tetragonal NaHgPS<sub>4</sub> (No. 82), (100) slab, 12.7 Å slab
functional: DFT-LDA
remark: doubtful: it includes the strain energy of another functional's geometry
E<sub>surf</sub>: 0.15 J m⁻²

orthorhombic CuMoO<sub>4</sub> (No. 63), (110) slab, 14.4 Å slab
functional: r2SCAN meta-GGA
E<sub>surf</sub>: 2.15 J m⁻²